Simulation summary

[PET-OMat-S (machine-learned potential)] Pt3Pd2Co4Fe (Pmm2): bulk modulus = 151 GPa